First-principles data

DFT (PBEsol) gives oxygen-site fluorine (FO) (next to 5 La, 2 O and 1 Sc) in La$_{3}$ScO$_{6}$ [Amm2] (8.33% F) a net magnetic moment of the simulation cell (spin only) of 1 μ_B and a maximum site-projected spin moment of 0.058 μ_B.

PBE+D3(BJ) gives P substituting for Se (site 2 of 4) in WMoSe4 [P-3m1] (1 in 24) (remark: doubtful) a net magnetic moment of the simulation cell (spin only) of 0.030 μ_B and a maximum site-projected spin moment of 0.005 μ_B.

DFT (PBEsol) gives a neutral lithium vacancy (VLi) (site 1 of 2) in Li$_{4}$Cd$_{2}$SiGeO$_{8}$ [Pm] (32-atom cell) a net magnetic moment of the simulation cell (spin only) of 1 μ_B and a maximum site-projected spin moment of 0.153 μ_B.

HSE06 hybrid DFT predicts that P substituting for O (site 5 of 6) in K2TaNbO6 [Pm] (16.7% P) (remark: doubtful) has a net magnetic moment of the simulation cell (spin only) of 0.333 μ_B and a maximum site-projected spin moment of 0.142 μ_B.